- amorphous oxide of In and Ga in the atomic ratio 2:1, H atom (neighbours In at 1.84 Å (which has 5 O), In at 1.98 Å (5 O); nearest O at 2.40 and 2.63 Å) at interstitial H (charge -1; as H on metal; nearest metals In at 1.8 Å, In at 2.0 Å, Ga at 2.7 Å, In at 3.5 Å and In at 3.6 Å): DFT-r2SCAN (remark: such values missed their lab check, which had only other elements; a learned potential made the glass; usually not the lowest form at this charge; includes a lasting rearrangement of the glass) ²H quadrupolar coupling constant (C_Q) 0.041 MHz, quadrupolar asymmetry parameter ηQ 0.56